A thin (010)-oriented layer of Co5Pt6Cu (thickness ≈ 11 Å, indexed as {110} in the underlying tetragonal cell, Ir substituted for the outermost Co) was studied in optB88-vdW, where its computed band gap equals 0.00 eV.

Within HSE06 hybrid DFT, ScTi3In3(10-10) (No. 176) (d_slab = 14.2 Å) is found to have a computed band gap of 0.00 eV.

As measured, bulk Pd5Te (phase not stated) has a band gap of 0 eV (a metal, no gap). Pd5Te(010) (No. 12) (d_slab = 7.9 Å) was studied in HSEsol, where its computed band gap equals 0.00 eV.

Within DFT (PBEsol), a Sr_Ba center in LiBa2RuO6 (No. 225) (1 in every 8 substituted) is found to have a DOS near E_F (about ±0.4 eV) of 0.525 states/eV per atom, a net spin magnetic moment per cell of 0.000 Bohr magnetons and a largest local magnetic moment (spin contribution) of 0.000 Bohr magnetons.

Within r2SCAN+SOC, Ta3Ru2Al(110) (No. 123) (d_slab = 6.3 Å) is found to have a computed band gap of 0.00 eV.

Ga3B2P3Sb2(11-20) (No. 160) (d_slab = 7.5 Å) was studied in vdW-DF2 (remark: doubtful: it includes the strain energy of another functional's geometry), where its surface energy γ equals 0.21 J m⁻².

Cd3Zn2Te3Se2 (No. 8) was studied in r2SCAN meta-GGA, where its electron effective mass equals 0.10 m_e.

Within r2SCAN meta-GGA, a V_N⁰ center (site 5 of 5) in Ga8N7P (No. 8) (32 atoms/cell) is found to have an average outward breathing displacement of the defect's nearest neighbours of -0.037 Å and a greatest distance moved by any host atom of 0.207 Å.

Ti substituting for Mg in chalcopyrite MgSiP2 (I-42d) (1 in 8) was studied in r2SCAN+rVV10, where its net spin magnetic moment per cell equals 2 Bohr magnetons and its largest local magnetic moment (spin contribution) equals 1.345 Bohr magnetons.

Within r2SCAN meta-GGA, Zr5C4(10-11) (No. 166) (d_slab = 11.5 Å) is found to have a DOS near E_F (about ±0.2 eV) of 0.529 states/eV per atom.

cesium manganese tribromide(10-10) (No. 194) (d_slab = 19.6 Å) was studied in HISS (remark: not the ground state), where its net spin moment equals 1.00 μB per atom.

A Si_Sn center (site 2 of 2) in iron distannide (No. 69) (1 in every 24 substituted) was studied in DFT (PBEsol), where its a-axis length equals 5.227 Å, its length of lattice vector b equals 9.044 Å, its unit-cell edge length c equals 9.082 Å, its doped-site bond distance d_avg, averaged over the 15 nearest neighbours equals 3.081 Å and its ΔV/V (per-atom volumes) equals -1.376 %.

Within HSE06 hybrid DFT, an Ag_Cu center in CuAl7 (No. 225) (25% Ag doping) (remark: doubtful: the k-mesh, or the interpolation on it, may be too coarse) is found to have a DOS near E_F (about ±0.4 eV) of 0.303 states/eV per atom.

Within r2SCAN+D3(BJ), Mg19Sn2In3 (No. 1) (two widely spaced dopants) is found to have a DOS near E_F (about ±0.4 eV) of 0.377 states/eV per atom.

A Nb_Hg center in cinnabar (mercuric sulfide) (1 in every 12 substituted) was studied in DFT-LDA (remark: doubtful: it includes the strain energy of another functional's geometry), where its ΔE_sub equals -0.16 eV.

Within HSE06 hybrid DFT, IrCoPtAl(110) (No. 99) (d_slab = 5.9 Å) is found to have a net spin moment of 0.67 μB per atom.